| compound | space group | method | remark | specific surface energy [J/m^2] |
|---|---|---|---|---|
| barium cyanamide(21-31) surface | R-3m | r2SCAN+rVV10 | - | 0.41 |
| lithium borocarbide(101) surface | I41md | r²SCAN | - | 1.16 |
| W2Re3O2N8H5(401) surface | Cm | r2SCAN+rVV10 | may be polar | 1.94 |
| Mg2HgSe2(11-20) surface | P3c1 | r2SCAN+rVV10 | - | 0.38 |